[r²SCAN ΔSCF on r²SCAN+rVV10 geometries] SiO₂(101) (α-cristobalite, single SiOH: 4.9 nm⁻²), C atom (in C3H9O3Si; bonded to 2 H, O and Si) of the adsorbed product of the step O-SiMe3* + O3 → O-SiMe2(CH2-OOOH)* (earlier: SiMe3(NMe2) binds at O-H and loses NMe2 as HNMe2), adsorbed at a surface density of 0.61 × 10¹⁴ per cm² (remark: not checked against measurements; the product may have lower forms): ΔEB(C 1s) relative to C bound to one Si and 3 H in gaseous (CH3)3SiN(CH3)2 = 1.65 eV, initial-state C 1s binding-energy shift vs. C bound to 3 H and Si in gas-phase (dimethylamino)trimethylsilane (DMATMS) = 2.38 eV, final-state term of ΔEB(C 1s) relative to C bonded to 3 H and Si in gaseous (CH3)3SiN(CH3)2 = -0.73 eV